Calculated properties

Y3VO6 (Cmc21), at 300 K by r2SCAN+U => lattice thermal conductivity κ$_{L}$ 4.6 W/m·K, isotope-pure lattice thermal conductivity (LTC) 4.6 W/m·K, κ$_{L}$ at 100 nm grain size 3.2 W/m·K, lattice contribution to the thermal diffusivity 1.8 mm²/s, volumetric heat capacity at constant volume 2.51 MJ/(m³ K), heat-capacity-weighted anharmonic phonon linewidth as a percentage of frequency 2.3
SmPS4 (I41/acd), at 300 K by DFT (r2SCAN) => lattice thermal conductivity κ$_{L}$ 2.0 W/m·K, isotope-pure lattice thermal conductivity (LTC) 2.0 W/m·K, κ$_{L}$ at 100 nm grain size 1.2 W/m·K, lattice contribution to the thermal diffusivity 1.3 mm²/s, volumetric heat capacity at constant volume 1.50 MJ/(m³ K), heat-capacity-weighted anharmonic phonon linewidth as a percentage of frequency 2.7
trigonal BaGeTeO$_{6}$ (P$\bar{3}$1c), at T = 300 K by DFT (r2SCAN) => lattice thermal conductivity κ$_{L}$ 8.1 W/m·K, isotope-pure lattice thermal conductivity (LTC) 8.2 W/m·K, κ$_{L}$ at 100 nm grain size 5.8 W/m·K, lattice contribution to the thermal diffusivity 3.9 mm²/s, volumetric heat capacity at constant volume 2.07 MJ/(m³ K), heat-capacity-weighted anharmonic phonon linewidth as a percentage of frequency 1.1
rhombohedral HfZrRh$_{2}$Sb$_{2}$ (R3m), at T = 300 K by DFT (r2SCAN) => a-axis lattice thermal conductivity 14 W/m·K, κ$_{lat}$ (b axis) 14 W/m·K, phonon thermal conductivity parallel to c 13 W/m·K
triclinic La$_{4}$NiCo$_{3}$O$_{12}$ (P$\bar{1}$), at T = 600 K by r2SCAN+U => lattice thermal conductivity κ$_{L}$ 2.1 W/m·K, isotope-pure lattice thermal conductivity (LTC) 2.1 W/m·K, κ$_{L}$ at 100 nm grain size 1.9 W/m·K, lattice contribution to the thermal diffusivity 0.63 mm²/s, volumetric heat capacity at constant volume 3.40 MJ/(m³ K), heat-capacity-weighted anharmonic phonon linewidth as a percentage of frequency 5.8
chalcopyrite cadmium tin arsenide (I$\bar{4}$2d), at T = 600 K by r2SCAN+rVV10 => lattice thermal conductivity κ$_{L}$ 3.4 W/m·K, isotope-pure lattice thermal conductivity (LTC) 3.4 W/m·K, κ$_{L}$ at 100 nm grain size 1.8 W/m·K, lattice contribution to the thermal diffusivity 2.3 mm²/s, volumetric heat capacity at constant volume 1.46 MJ/(m³ K), heat-capacity-weighted anharmonic phonon linewidth as a percentage of frequency 3.1
alpha-Rb2Te (Pnma), at 300 K by r2SCAN+rVV10 => lattice thermal conductivity κ$_{L}$ 0.45 W/m·K, isotope-pure lattice thermal conductivity (LTC) 0.45 W/m·K, κ$_{L}$ at 100 nm grain size 0.41 W/m·K, lattice contribution to the thermal diffusivity 0.50 mm²/s, volumetric heat capacity at constant volume 0.91 MJ/(m³ K), heat-capacity-weighted anharmonic phonon linewidth as a percentage of frequency 5.5
Zn2OS (I-42d), at 300 K by DFT (r2SCAN) => lattice thermal conductivity κ$_{L}$ 21 W/m·K, isotope-pure lattice thermal conductivity (LTC) 22 W/m·K, κ$_{L}$ at 100 nm grain size 8.2 W/m·K, lattice contribution to the thermal diffusivity 9.0 mm²/s, volumetric heat capacity at constant volume 2.34 MJ/(m³ K), heat-capacity-weighted anharmonic phonon linewidth as a percentage of frequency 1.4
tetragonal Al$_{2}$MoO$_{6}$ (P4$_{2}$/mnm), at T = 600 K by DFT (r2SCAN) => lattice thermal conductivity κ$_{L}$ 5.5 W/m·K, isotope-pure lattice thermal conductivity (LTC) 5.5 W/m·K, κ$_{L}$ at 100 nm grain size 4.6 W/m·K, lattice contribution to the thermal diffusivity 1.4 mm²/s, volumetric heat capacity at constant volume 3.88 MJ/(m³ K), heat-capacity-weighted anharmonic phonon linewidth as a percentage of frequency 5.0
monoclinic Sn$_{5}$O$_{6}$ (P2$_{1}$/c), at T = 300 K by r2SCAN+rVV10 => lattice thermal conductivity κ$_{L}$ 4.2 W/m·K, isotope-pure lattice thermal conductivity (LTC) 4.3 W/m·K, κ$_{L}$ at 100 nm grain size 2.7 W/m·K, lattice contribution to the thermal diffusivity 2.1 mm²/s, volumetric heat capacity at constant volume 1.96 MJ/(m³ K), heat-capacity-weighted anharmonic phonon linewidth as a percentage of frequency 1.5
hexagonal Sb2Te (P-3m1), at 300 K by r2SCAN+rVV10 (remark: Its ground state's k-mesh showed a gap that its calculated bands lack, so these runs had an insulator's smearing and k-points, and their numbers may be far off; metallic, and in good metals electrons carry most of the heat; the lattice part leaves out scattering by electrons, so may be too high) => a-axis lattice thermal conductivity 2.5 W/m·K, κ$_{lat}$ (b axis) 2.5 W/m·K, phonon thermal conductivity parallel to c 0.75 W/m·K
monoclinic Sr$_{2}$Sn$_{3}$O$_{8}$ (C2/m), at T = 600 K by DFT (r2SCAN) => lattice thermal conductivity κ$_{L}$ 4.6 W/m·K, isotope-pure lattice thermal conductivity (LTC) 4.6 W/m·K, κ$_{L}$ at 100 nm grain size 3.2 W/m·K, lattice contribution to the thermal diffusivity 1.8 mm²/s, volumetric heat capacity at constant volume 2.59 MJ/(m³ K), heat-capacity-weighted anharmonic phonon linewidth as a percentage of frequency 3.2